{"formula": "Tl2CdBr4", "sg": "P42/mcm", "xc": "DFT (r2SCAN)", "computed energy band gap [eV]": 3.16}